Calculated properties

tetragonal Ag<sub>5</sub>PO<sub>4</sub>Se [P4/nmm] | r2SCAN meta-GGA | computed minimum vertical band gap: 0.967 eV
tetragonal MoZr<sub>2</sub>Cd [P4/mmm] | r2SCAN meta-GGA (remark: doubtful) | ⟨v<sub>F</sub>⟩: 3.644 10⁵ m/s